crystal; symmetry; system; experiment; functional; bulk modulus [GPa]
NaPt3B2; P6/mmm; -; -; r2SCAN; 182
CaMo2O7; Cmme; -; -; r2SCAN; 23
Sr3Co2O7; I4/mmm, #139; -; -; r2SCAN; 132
Lu3Ta2N6; I4/mmm, #139; -; -; r2SCAN; 203
Li2ZnGe; P6_3/mmc, #194; -; -; r2SCAN; 47
LuTl; Pm-3m, #221; -; -; r2SCAN; 63
CuGa2O4; I41/amd; -; -; r²SCAN+rVV10; 190
IrAsS; Pca2_1, #29; -; -; r2SCAN; 182
YOs4B4; P4_2/nmc, #137; -; -; PBE; 275
Pr5Fe2B6; R-3m, #166; -; -; PBE; 80
Na2SiSe3; C2/m, #12; -; -; r2SCAN; 13
ScTiBe4; F-43m; -; -; PBE; 104
monoclinic Cu2SiS3; -; -; -; PBE; 79
EuAu2Al2; P4/nmm; -; -; r2SCAN; 89
weissbergite (TlSbS2); P-1, #2; -; -; r2SCAN; 20
GdPdHg; P-62m, #189; -; -; r2SCAN; 94
calcite-type NaNO3; -; -; bulk modulus 26.2 GPa; r2SCAN; 32
NiSi2; Fm-3m; -; -; r2SCAN; 163
CrMnB8; P2/m, #10; -; -; r2SCAN; 281
Pr5Pt3Au; P6_3/mcm, #193; -; -; r2SCAN; 73
Re3PS3; R-3, #148; -; -; r2SCAN; 58
CuZn; Cmmm, #65; -; CuZn (Pm-3m): bulk modulus 116.2 GPa (298 K, adiabatic); r2SCAN; 134
Y6Se11; C222; -; -; r2SCAN; 77
LiAlO2; Cccm; -; -; r2SCAN; 172
Y2Au5In; P4/mmm, #123; -; -; r2SCAN; 106
Mn3IrSi; P213; -; -; PBE; 140
Be2B; P-62m, #189; -; Be2B (Fm-3m): bulk modulus 124 GPa (298 K, adiabatic); PBE; 158
SrCaGa2Al2; P-6m2, #187; -; -; r2SCAN; 47
Ca6PbBiO2; Fm-3m, #225; -; -; r2SCAN; 57
NaW2O6; Fm-3m, #225; -; -; r2SCAN; 246
K3Sc3Zr2O10; Ama2, #40; -; -; r²SCAN+rVV10; 82
Ag2CdSnSe4; Pmn2_1, #31; spin-unpolarized; -; r²SCAN+rVV10; 50